Calculated properties

Q: What does optB88-vdW//r²SCAN+rVV10 give for the reaction O-H* + Ru(EtCp)(NC4H4) → O-Ru(EtCp)* + pyrrole (Ru(EtCp)(NC4H4) = (ethylcyclopentadienyl)(pyrrolyl)ruthenium) on a-MoO3 with 4.1 OH/nm² (Mo native oxide model) (lateral cell area: 1.46 nm²) (remark: r2SCAN+rVV10 missed its lab check on barriers; from a constrained structure, not a true saddle; one patch of a glass that a learned potential made)?
A: The activation energy from the adsorbed state is 0.40 eV and the transition-state energy referenced to the reactants at infinite separation is -1.14 eV.

Task: estimate the rev-vdW-DF2//r²SCAN+rVV10 result for the etch step *PtF4 + *F → PtF5(g) (the Pt is an adatom, and takes F from the terrace) on Pt(111) with 0.9×10¹⁴ F/cm² on its terrace (lateral cell area of 1.07 nm²) (remark: not checked against measurements; its electronic state is in doubt).
Answer: reaction barrier with respect to the path's starting point 0.88 eV and reverse activation barrier relative to the adsorbed products 0.53 eV

Task: estimate the r²SCAN+rVV10 result for the etch step F2(g) → F (on a further Si) + F (on a further Si and its neighbour Si), with the surface's Si-Si parted (the first reaction of F2 near the C-Si dimer bond of (*Si)2(*SiF)CF; C in place of the reacting Si atom) on Si(100)-(2×1):F with one F per dimer atom (periodic slab with a lateral area of 1.18 nm²) (remark: this method missed its lab check on barriers; another bond may react more easily).
Answer: activation barrier relative to the adsorbed reactants 0.02 eV, ΔE‡ measured from the separated reactants -0.22 eV, Ea,rev 5.86 eV and effective activation energy Ea,eff (greatest rise from any state to any later state) 0.02 eV

Q: What does rev-vdW-DF2//r²SCAN+rVV10 give for the etch step (*O)3SiF + H2S(g) → (*O)2SiF(SH) + *OH (H2S breaking the Si-O back bond) on α-cristobalite SiO2(101) surface with 4.9 single silanols/nm² (periodic slab with a lateral area of 1.63 nm²) (remark: r2SCAN+rVV10 missed its lab check on barriers)?
A: The activation barrier relative to the adsorbed reactants is 1.83 eV, the ΔE‡ measured from the separated reactants is 1.36 eV and the Ea,rev is 0.23 eV.

Q: What does optB88-vdW//r²SCAN+rVV10 give for the reaction H2 → H* + H* on disordered RuO2 layer on Ru(0001), with 3.8 OH per nm² (a model of ruthenium's native oxide) (lateral cell area: 1.57 nm²) (remark: r2SCAN+rVV10 missed its lab check on barriers; its electronic state is in doubt; one patch of a glass that a learned potential made)?
A: The activation energy from the adsorbed state is 0.07 eV and the transition-state energy referenced to the reactants at infinite separation is -0.09 eV.

Q: What does optB88-vdW//r²SCAN+rVV10 give for the reaction NH2* + butanal → N=C4H8* + H2O on amorphous Si3N4 with 4.3 NH2 and 4.3 NH per nm² (1.16 nm² cell) (remark: r2SCAN+rVV10 missed its lab check on barriers; its edge-sharing tetrahedra may be unusually reactive; one patch of a glass that a learned potential made; the slab has a lower form)?
A: The activation energy from the adsorbed state is 1.57 eV and the transition-state energy referenced to the reactants at infinite separation is 0.78 eV.

Task: estimate the ωB97M-V//r²SCAN+rVV10 result for the reaction N-AlMe2* + N2H4 → N-AlMe(NHNH2)* + CH4 (co-reactant's ligand exchange; following N-H* + AlMe3 → N-AlMe2* + CH4; the grafted Al is bonded to one N and one NH2 of the surface) on AlN(10-10) with Al-NH2 and N-H surface groups, one on each top Al and N atom (0.93 nm² slab cell) (remark: r2SCAN+rVV10 missed its lab check on barriers; a higher saddle may lie on the way; the saddle covers only part of the step).
Answer: activation barrier relative to the adsorbed state 2.30 eV, apparent barrier referenced to separated reactants 1.78 eV, Ea,rev (from adsorbed products) 2.44 eV and effective energy barrier including the desorption step (largest climb from any state to any later state) 2.30 eV

Task: estimate the HSE06-D3(BJ)//r²SCAN+rVV10 result for the reaction SiH2Cl2(g) → SiHCl2* + H* (dissociative adsorption) at the two atoms of one dimer (bare Si and bare Si) on clean Si0.75Ge0.25(001)-2×1 (2.41 nm² cell) (remark: r2SCAN+rVV10 missed its lab check on barriers; one random arrangement of the alloy).
Answer: activation barrier relative to the adsorbed state 0.24 eV, apparent barrier referenced to separated reactants -0.37 eV, Ea,rev 2.09 eV and ΔE‡_overall, largest rise from any state to a subsequent one 0.24 eV

Q: What does r²SCAN+rVV10 give for the etch step (*Si)SiF3 + F(g) → *Si• + SiF4(g) (F• breaking the last Si-Si back bond; once the site has reacted with 2 F2) on F-terminated Si0.5Ge0.5(100)-(2×1) surface with one F per dimer atom (site with one Si initially bonded to three F (1.56, 1.59, 1.60 Å) and one Si (2.34 Å), cell area 1.22 nm²) (remark: this method missed its lab check on barriers; no saddle was found; one random arrangement of the alloy; semilocal DFT tends to lower or remove radicals' barriers)?
A: The reaction barrier with respect to the path's starting point is 0.00 eV.

Task: estimate the r²SCAN+rVV10 result for the reaction Ge-H* + PCl3 → Ge-Cl* + PHCl2 on H-terminated Ge(100)-(2×1), one H per surface dimer atom (lateral cell area: 1.28 nm²) (remark: this method missed its lab check on barriers).
Answer: activation energy from the adsorbed state 1.14 eV and transition-state energy referenced to the reactants at infinite separation 0.81 eV

Task: estimate the optB88-vdW//r²SCAN+rVV10 result for the reaction MoCl5 → MoCl4* + Cl* at a full inhibitor layer of pivalic acid (bound by tBuCOOH → C5H9O2* + ½ H2; 3.9 per nm²), less one molecule per cell, on bare TiN(100) (1.78 nm² cell) (remark: not checked against measurements; the adsorbed precursor is ionized, so this holds only at about one per cell).
Answer: activation energy from the adsorbed state 0.59 eV

Q: What does HSE06-D3(BJ)//r²SCAN+rVV10 give for the reaction O-H* + SiH4 → O-SiH3* + H2 on a-HfO2 with a surface OH coverage of 6.7 per nm² (lateral cell area: 1.19 nm²) (remark: r2SCAN+rVV10 missed its lab check on barriers; one patch of a glass that a learned potential made)?
A: The activation energy from the adsorbed state is 0.95 eV and the transition-state energy referenced to the reactants at infinite separation is 0.44 eV.